First-principles data

Compound; Space group; Case; Method; Remark; Result
Sr2CoCuP2; P-6m2; -; MS0; -; density of states N(E) averaged over approximately EF ± 0.2 eV 0.655 states/eV per atom
TiVSi; P4/nmm; -; DFT (PBEsol); -; density of states N(E) averaged over approximately EF ± 0.2 eV 0.516 states/eV per atom
Ni3GeS4; Pmm2; -; HSE06 hybrid DFT; -; density of states N(E) averaged over approximately EF ± 0.2 eV 0.380 states/eV per atom
ordered Mg0.5Zn0.5La2Ag; R-3m; -; HSE06 hybrid DFT; -; density of states N(E) averaged over approximately EF ± 0.2 eV 0.927 states/eV per atom
CrB-type NbB; Cmcm; +0.75% biaxial strain in the (001) plane; DFT (PBEsol); -; "density of states N(E) averaged over approximately EF ± 0.2 eV 0.247 states/eV per atom; Fermi-surface average of vF 5.860 10⁵ m/s; strain energy Es 2.211 meV atom⁻¹; ⟨σ∥⟩ (tension positive) 4.294 GPa"
Ba2NbMoO6; Fm-3m; at 5 GPa; MS-PBEl; not the ground state; "density of states N(E) averaged over approximately EF ± 0.2 eV 0.280 states/eV per atom; electron spin polarization in an energy window around EF 35.79 %; largest single-site spin moment (m_max) 1.836 μ_B"
Mn3CuAl4; Pmmm; -; r2SCAN meta-GGA; -; "density of states N(E) averaged over approximately EF ± 0.2 eV 0.561 states/eV per atom; electron spin polarization in an energy window around EF -31.28 %; largest single-site spin moment (m_max) 2.757 μ_B"
AuZn2Ag; P4/mmm; -; SCAN; -; "density of states N(E) averaged over approximately EF ± 0.2 eV 0.229 states/eV per atom; Fermi-surface average of vF 13.51 10⁵ m/s"
Hf4PtGa; I422; -; MS-B86bl; -; density of states N(E) averaged over approximately EF ± 0.2 eV 1.009 states/eV per atom
MnP-type vanadium(II) sulfide; -; -; optPBE-vdW; -; density of states N(E) averaged over approximately EF ± 0.2 eV 0.946 states/eV per atom
YP (yttrium(III) phosphide); Cmcm; -; SCAN; -; density of states N(E) averaged over approximately EF ± 0.2 eV 0.056 states/eV per atom
SnC (tin monocarbide); P3m1; -; DFT (PBEsol); -; density of states N(E) averaged over approximately EF ± 0.2 eV 0.210 states/eV per atom